First-principles data

## PbSnSe2, sheet
HSEsol results
computed width of the largest electronic gap close to EF: 1.248 eV
computed HOMO-LUMO gap: 1.248 eV

## AgO₂Sr (#123), Va_Sr⁰, 32-atom cell, from the pure elements
MS-B86bl results
remark: doubtful: it includes the strain energy of another functional's geometry
defect formation enthalpy ΔHf: 6.3 eV

## TiNiAg (I4mm), (110) surface, 6.7 Å film
HSE results
computed energy band gap: 0.0 eV

## tristrontium diphosphide (Sr₃P₂) (#164), (101̄0) surface, 17.6 Å film
GGA-PBEsol results
surface formation energy: 1.1 J m-2

## Hf₂PtSe₄Te₂, I_Te (next to 2 Hf and 1 Pt) in a sheet, 1 in 10
r²SCAN+D3(BJ) results
remark: doubtful
workfunction: 5.3 eV

## Ca6PdAu5 (C2/m), Ba substituting for Ca (next to 6 Au and 2 Pd), 1 in 18
HSE results
remark: doubtful: it includes the strain energy of another functional's geometry
energy of substitution: 0.4 eV

## C₂F₆MgO₆S₂ (#148)
SevenNet-l3i5+D3(BJ) (machine-learned potential) results
ΔHf: -1.7 eV per atom

## Al₃Fe₂ (#139), Al_Fe⁰, 25-atom cell, Fe-rich
SCAN+rVV10 results
remark: doubtful: it includes the strain energy of another functional's geometry
defect formation enthalpy ΔHf: 1.2 eV

## Mo₂Ta₃W₂ (100) surface (#2), 8.1 Å film
HSE results
remark: doubtful: it includes the strain energy of another functional's geometry
surface formation energy: 3.4 J m-2

## B₂NiW₂ (#71)
r²SCAN results
average volume per atom: 10 Å3/atom

## Al₂LaY (#139)
r²SCAN results
near-Fermi-level density of states (DOS, window half-width ≈ 0.4 eV): 0.391 states/eV per atom

## SrGeN2 (P21/c), (001) surface, 13.1 Å film
HSE results
computed minimum direct band gap: 2.566 eV